Simulation summary

Task: estimate the DFT-r2SCAN result for the fcc Cu Σ17(410)[001] STGB with a solute S atom (solute on the most highly compressed Cu site, 0.79 nm² of boundary per solute atom) (remark: this method missed its lab check).
Answer: energy of the segregated solute minus that of the solute on a substitutional site in bulk Cu -0.76 eV